* RaLa2FeS5 (I4/mcm): r²SCAN volume 24.6 Å³ per atom
* ScIn2Al (P4/mmm): r²SCAN field gradient Vzz (Sc) 0.20 ×10²¹ V/m², field gradient's asymmetry (Sc) 0.00, quadrupole coupling size (Sc) 1.05 MHz, highest NQR line (Sc) 0.225 MHz, field gradient Vzz (In) 10.2 ×10²¹ V/m², field gradient's asymmetry (In) 0.21
* EuAs2O6 (P-31m): r²SCAN interband ε2 (3 eV) 0.13, interband ε2 (5 eV) 0.28
* Mg3MoPt12 (P4/mmm): r²SCAN nearest neighbours (Mg–Pt) 2.75 Å, nearest neighbours (Mo–Pt) 2.75 Å, nearest neighbours (Pt–Pt) 2.75 Å
* Nb6VMo5 (Immm): r²SCAN states at the Fermi level 0.64 per eV per atom
* LaY2Al3 (P4/mmm): r²SCAN width of hyperbolic range 0.06 eV, mean interband ε2 from 800 to 2500 nm 31
* VWB3 (Cmcm): r²SCAN formation energy -0.60 eV per atom
* Mg3ZrPd4 (P4/mmm): r²SCAN volume 16.4 Å³ per atom
* La2IrSn4 (Amm2): r²SCAN interband ε2 (3 eV) 14, interband ε2 (5 eV) 8.5
* La3Mn2Sn7 (Cmmm): r²SCAN mean Bader basin volume (La) 24.7 Å³, mean Bader basin volume (Mn) 16.3 Å³, mean Bader basin volume (Sn) 30.3 Å³
* Li2TlBiCl6 (R-3): HSE theoretical least direct gap 4.10 eV, theoretical band gap with spin-orbit coupling 3.07 eV, theoretical least direct gap with spin-orbit coupling 3.07 eV
* Sr5Si2P6 (Pbam): HSE theoretical least direct gap 0.91 eV, theoretical band gap with spin-orbit coupling 0.85 eV